Simulation summary

r2SCAN+rVV10 run on hydroxylated monoclinic ZrO2(-111), with 4.5 bridging OH per nm², surface Zr atom (bonded to 6 O; 1.3 Å below the adsorbate-free surface's top heavy atom) beside the adsorbed product of the step O-H* + (O)2Zr(C5H5)(NMe2)* → (O)3Zr(C5H5)* + HNMe2 (earlier: ZrCp(NMe2)3 binds at O-H and loses NMe2 as HNMe2, then the grafted group loses NMe2 as HNMe2 to another O-H), coverage 0.75 per nm² (remark: the product may have lower forms) finished: shortest Zr–O bond length = 1.97 Å, maximum bond distance r_max(Zr–O) = 2.32 Å